With r²SCAN, we obtain for a dilute Se solute in HfNb2C2 (Immm) a heat of solution of selenium on the carbon sublattice of 1.26 eV, a ΔH_sol(Se on C site) at saturation of 3.73 eV and a relaxation volume of Se on the C site of 13.8 Å^3.
With r²SCAN, we obtain for an isolated Se impurity in C2TaTi (P4/mmm, #123) a heat of solution of selenium on the carbon sublattice of 1.38 eV, a ΔH_sol(Se on C site) at saturation of 2.81 eV and a relaxation volume of Se on the C site of 13.3 Å^3.
With r²SCAN, we obtain for an isolated Se impurity in C2SiV3 (P63/mmc, #194) a heat of solution of selenium on the carbon sublattice of 2.39 eV, a ΔH_sol(Se on C site) at saturation of 3.55 eV and a relaxation volume of Se on the C site of 16.4 Å^3.
Calculations on an isolated Se impurity in rocksalt tantalum monocarbide (Fm-3m, #225) with GGA-PBEsol yield a heat of solution of selenium on the carbon sublattice of 3.27 eV, a ΔH_sol(Se on C site) at saturation of 4.20 eV and a relaxation volume of Se on the C site of 13.6 Å^3.
Calculations on an isolated Se impurity in titanium aluminum carbide 312 MAX phase with r²SCAN yield a heat of solution of selenium on the carbon sublattice of 0.13 eV, a ΔH_sol(Se on C site) at saturation of 2.62 eV and a relaxation volume of Se on the C site of 13.4 Å^3.
Calculations on an isolated Se impurity in C4Hf5Ta (C2/m, #12) with r²SCAN yield a heat of solution of selenium on the carbon sublattice of -0.52 eV, a ΔH_sol(Se on C site) at saturation of 2.33 eV and a relaxation volume of Se on the C site of 15.4 Å^3.
With GGA-PBEsol, we obtain for an isolated Se impurity in C3Ti2V2 (C2/m, #12) a heat of solution of selenium on the carbon sublattice of 1.38 eV, a ΔH_sol(Se on C site) at saturation of 3.60 eV and a relaxation volume of Se on the C site of 13.5 Å^3.